First-principles data

crystal; case; theory; remark; a-axis length [angstrom]; lattice constant b [angstrom]; lattice constant c [angstrom]
polar o-Hf0.5Zr0.5O2 with 6.25% of the cations replaced by Gd and 1.56% of the O sites left vacant as compensation; no applied stress, one SQS realization with cell contents Hf15Zr15Gd2O63; r2SCAN+rVV10; not checked against measurements; 5.269; 5.058; 5.094